Simulation summary

tetragonal RuGa3 (P42/mnm) | r2SCAN meta-GGA | average QTAIM charge of Ru -0.94 e | average QTAIM charge of Ga 0.31 e
orthorhombic Na5BaCl7 (Cmcm) | r2SCAN+rVV10 | average QTAIM charge of Na 0.88 e | average QTAIM charge of Ba 1.60 e | average QTAIM charge of Cl -0.86 e
tetragonal Rb2MgZnF6 (P4/mmm) | r2SCAN meta-GGA | average QTAIM charge of Rb 0.90 e | average QTAIM charge of Mg 1.80 e | average QTAIM charge of Zn 1.52 e | average QTAIM charge of F -0.85 e
tetragonal Co2NiGe (I4/mmm) | r2SCAN meta-GGA | average QTAIM charge of Co 0.11 e | average QTAIM charge of Ni -0.17 e | average QTAIM charge of Ge -0.05 e
monoclinic Ni2Pt2Zn3 (C2/m) | r2SCAN meta-GGA | average QTAIM charge of Ni 0.02 e | average QTAIM charge of Pt -0.77 e | average QTAIM charge of Zn 0.50 e
orthorhombic C5H8N2S (Cmcm) | r2SCAN+rVV10 | average QTAIM charge of C 0.42 e | average QTAIM charge of H 0.08 e | average QTAIM charge of N -1.32 e | average QTAIM charge of S -0.13 e
tetragonal Ti2NbAlC (P4/mmm) | r2SCAN meta-GGA | average QTAIM charge of Ti 1.25 e | average QTAIM charge of Nb 0.55 e | average QTAIM charge of Al -0.85 e | average QTAIM charge of C -2.21 e
monoclinic C10H8Br2HgN2S2 (C2/c) | r2SCAN+rVV10 | average QTAIM charge of N -1.32 e | average QTAIM charge of H 0.10 e | average QTAIM charge of Hg 0.76 e | average QTAIM charge of C 0.18 e | average QTAIM charge of S 0.12 e | average QTAIM charge of Br -0.48 e
mullite-type NdMn2O5 | r2SCAN+U | average QTAIM charge of Nd 2.26 e | average QTAIM charge of Mn 1.90 e | average QTAIM charge of O -1.21 e
cubic LuRu (Pm-3m) | r2SCAN meta-GGA | average QTAIM charge of Lu 1.43 e | average QTAIM charge of Ru -1.43 e
tetragonal Hf3GeO8 (I-42m) | r2SCAN meta-GGA | average QTAIM charge of Hf 2.75 e | average QTAIM charge of Ge 2.50 e | average QTAIM charge of O -1.34 e
Ba2Pt7Al12 (P-6) | r2SCAN meta-GGA | average QTAIM charge of Ba 1.19 e | average QTAIM charge of Pt -3.42 e | average QTAIM charge of Al 1.80 e
tetragonal ZrNi2Ge3 (I4/mmm) | r2SCAN meta-GGA | average QTAIM charge of Zr 1.67 e | average QTAIM charge of Ni -0.54 e | average QTAIM charge of Ge -0.20 e
monoclinic KSrTaSe4 (P21/m) | r2SCAN+rVV10 | average QTAIM charge of K 0.84 e | average QTAIM charge of Sr 1.54 e | average QTAIM charge of Ta 1.80 e | average QTAIM charge of Se -1.04 e
LuRhZn4 (F-43m) | r2SCAN meta-GGA | average QTAIM charge of Lu 1.60 e | average QTAIM charge of Rh -0.92 e | average QTAIM charge of Zn -0.17 e
CH6Cl6N3Sb (P21/c) | r2SCAN+rVV10 | average QTAIM charge of Sb 2.36 e | average QTAIM charge of C 1.88 e | average QTAIM charge of N -1.29 e | average QTAIM charge of H 0.47 e | average QTAIM charge of Cl -0.54 e